{"formula": "ordered Mg0.25Cd0.75Te", "sg": "#8", "xc": "DFT-PBE", "formation energy referenced to the P63mc phases of CdTe and MgTe [meV per atom]": 2.071}